Calculated properties

## VOF2 (vanadyl difluoride) [Imm2], spins 90° spiral
HSE06+D3(BJ) results
magnetization M: 0.00 Bohr magnetons per atom

## SnSc6GeSe4 [C2/m]
SevenNet-l3i5 (machine-learned potential) results
remark: without LO-TO splitting
highest-frequency Γ mode without LO–TO splitting: 217 cm⁻¹

## Al5AsSb4 [I-4]
r²SCAN results
average volume per atom: 28.1 A^3/atom

## GaIn2Sb3 [C2/m], C2/m order
rev-vdW-DF2 results
remark: doubtful: it includes the strain energy of another functional's geometry
formation energy from the elements: 0.05 eV/atom